DFT-r2SCAN predicts that polar orthorhombic (Pca2_1) HfO2, La on 3.12% of cation sites, Sc on 3.12% of cation sites, compensating O vacancies on 1.56% of O sites (stress-free, Hf30LaScO63 SQS supercell, one configuration) (remark: not checked against measurements) has a bulk modulus (Voigt–Reuss–Hill average) of 209 GPa and a Hill-averaged shear modulus of 109 GPa.
rev-vdW-DF2 gives OSiO adspecies on the Si termination of NiSi2(111) a net Bader charge of the adsorbate of -1.44 e, a ΔWF on adsorption, 1.15 nm² per adsorbate of 0.18 eV and a highest harmonic wavenumber of the adsorbate of 822 cm-1.
r²SCAN+rVV10 gives a Cl atom (bonded to Al of the surface) of reacted HfCl4 (split into Cl3Hf (on Al and O) and Cl (on Al)) on bare a-Al2O3 surface (coverage 0.90 × 10¹⁴ cm⁻²) (remark: one small patch, and a learned potential made the glass; other products may be lower) a Cl(adsorbate)-Al(surface) bond distance of 2.23 Å and a height above the topmost non-hydrogen atom of the adsorbate-free surface of 0.4 Å.
ωB97X-D3(BJ) gives gaseous CaCl⁻ (singlet, anion of: calcium monochloride) a zero-point energy correction of 0.019 eV and a harmonic vibrational frequency of 312 cm-1.
rev-vdW-DF2//r²SCAN+rVV10 predicts that the reaction O(surface) + 2 HBr(g) → 2 Br(surface) + H2O(g) on previously adsorbate-free (110) face of rutile-structure TiO2 in which 2 bromine atoms take the place of each of 2.6 oxygen atoms per nm² (1.15 nm² surface cell) (remark: not checked against measurements; a rebuilt layer, which a real surface needn't reach; sensitive to the slab's thickness) has a mean energy change of the reaction on going from zero to this coverage of -0.90 eV and a mean energy of reaction for raising the coverage from 1.7 per nm² to this value of -0.54 eV.
DFT-r2SCAN gives N on Si's site in beta-Si3N4 in P63/m (charge -1, C1 symmetry, atom: the defect's N, with 2 N as neighbours) (remark: the defect has a further local mode, which wasn't calculated) an Einstein frequency along the stiffest axis (all other atoms fixed) of 877 cm-1, a middle principal Einstein frequency of the atom with the rest of the lattice held fixed of 780 cm-1 and an Einstein wavenumber along the softest principal axis (all other atoms fixed) of 467 cm-1.
r²SCAN-D4/SMD//B3LYP-D4 with no outer waters gives the aqueous conversion of [In(C6H4O2)(H2O)4]⁺ (octahedral, singlet, ligand bound by 2 phenolic O) to [In(C6H5O2)(OH)(H2O)3]⁺ (octahedral, singlet, ligand bound by 1 phenolic O and 1 phenolic OH, protonated at coordinated phenolic O) (balanced by liquid water; ligand, in any protonation state: catecholate) (remark: not checked against measurements) a standard ΔG at 25 °C of 25.6 kJ/mol.
DFT-r2SCAN predicts that an O atom (bonded to 2 In, 1 Ga and 1 Zn at 1.86 to 2.27 Å) in am-InGaZnO4 (quenched structure 1, no defects) (remark: such values missed their lab check; a learned potential made the glass) has a ¹⁷O C_Q of 1.75 MHz and an electric-field-gradient (EFG) asymmetry η of 0.81.
ωB97M-V/SMD//B3LYP-D4 with 12 explicit outer waters predicts that the aqueous-phase deprotonation reaction [Co(C6H5N3)(H2O)5]²⁺ → [Co(C6H4N3)(H2O)5]⁺ + H⁺ (ligand, in any protonation state: benzotriazole) (remark: this method missed its lab check; the method's mean absolute error on like measurements is 1.6 log units) has an acid dissociation constant (pKa) at 25 °C of 5.4 and a standard reaction free energy ΔG° at 25 °C of 31.0 kJ/mol.
RPBE//rev-vdW-DF2 predicts that SiHF2 adspecies on the Si termination of TaSi2(10-12) (remark: the same calculation in rev-vdW-DF2 missed its lab check) has a reaction energy to form it from the gases HF, SiH4 and H2 of -2.31 eV.
DFT-HSE06 predicts that an O vacancy with added NH near the interface of amorphous SiO2 on amorphous InGaZnO4 (model 2) (0.5 Å into the amorphous InGaZnO4 from interface 2) (remark: one site in one model) has a net magnetic moment (spin only) in charge state 0 of 0.00 μ_B.
optB88-vdW//r²SCAN+rVV10 predicts that the reaction O-H* + HfCl4 → O-HfCl3* + HCl at a full inhibitor layer of bis(dimethylamino)dimethylsilane (bound by SiMe2(NMe2)2 + H* → SiC4H12N* + C2H7N; 1.7 per nm²), less one molecule per cell, on amorphous HfO2 with 6.7 OH per nm² (1.19 nm² cell) (remark: not checked against measurements; from a constrained structure, not a true saddle; one patch of a glass that a learned potential made; the true top may be higher) has a TS energy relative to separated reactants of -1.33 eV, a transition-state energy relative to the adsorbed state of 0.73 eV and a shift of the transition-state energy by the inhibitor, inhibited less uninhibited surface, each at its best site of 0.17 eV.
r²SCAN-D4//PBE0-D3(BJ) gives the gas-phase reaction WCl5 + NH3 → WCl4(NH2) + HCl (remark: not checked against measurements; spin-orbit coupling is treated only roughly; the barrier from the reactants' complex may be much higher) an enthalpy of activation at 298 K (one step, relative to separated reactants) of 10.0 kJ/mol.
optB88-vdW//r²SCAN+rVV10 gives the reaction [C2H5O]* + Ru(PhEt)(Et-chd) → [C2H5O]Ru(PhEt)* + Et-chd (Ru(PhEt)(Et-chd) = (1-ethyl-1,4-cyclohexadiene)(ethylbenzene)ruthenium) at a full inhibitor layer of ethanol (bound by EtOH → C2H5O* + ½ H2; 6.7 per nm²), less one molecule per cell, on bare TiN(100) (1.78 nm² cell) (remark: not checked against measurements; from a constrained structure, not a true saddle) a TS energy relative to separated reactants of 3.14 eV.
r²SCAN+rVV10 predicts that a C atom (in C5H8O2; bonded to 3 H and C; one of 2 alike) of reacted acetylacetone (enol) (inserted into a surface Si-Si bond) on Si(100)-(2×1), with one NH2 and one H on each dimer, and every NH2 on the same side of the row (coverage 0.85 per nm²) (remark: other products may be lower) has a C–H bond length of 1.09 Å, a C–C bond length of 1.49 Å and a height above the topmost non-hydrogen atom of the adsorbate-free surface of 2.3 Å.
detailed balance with unit sticking on optB88-vdW//rev-vdW-DF2 gives atomic F adsorbed on Si/Ti-terminated C54-TiSi2(131) (axes a < b < c) (remark: the same calculation in rev-vdW-DF2 missed its lab check on binding energies) a log10(kd/s⁻¹) for desorption at 200 °C of -47.9, a log10(kd/s⁻¹) for desorption at 300 °C of -37.0 and a log10(kd/s⁻¹) for desorption at 400 °C of -29.4.